crystal; symmetry; method; cell volume per atom [A^3/atom]
niobium ruthenium tungsten telluride (NbRuWTe6); P21; r2SCAN+rVV10; 26.1